First-principles data

Task: estimate the r2SCAN with HSE06 band edges result for the interface between largely disordered AlMg and HfO2 (remark: a learned potential made the glass; doubtful).
Answer: p-type SBH 4.606 eV

Q: What does r2SCAN with HSE06 band edges give for the interface between crystalline Hf3Ta and ZrO2, with 4.5 O/nm² at the interface (remark: a learned potential made the glass; doubtful)?
A: The p-type SBH is 4.345 eV.

Q: What does r2SCAN with HSE06 band edges give for the interface between crystalline Zr and ZrO2, with 7 O/nm² at the interface (remark: a learned potential made the glass; doubtful)?
A: The p-type SBH is 4.295 eV.

Q: What does r2SCAN with hybrid band edges give for a Si0.9Y0.1O1.95/4H-SiC stack (remark: a learned potential made the glass)?
A: The valence band discontinuity (hole barrier) is 2.754 eV.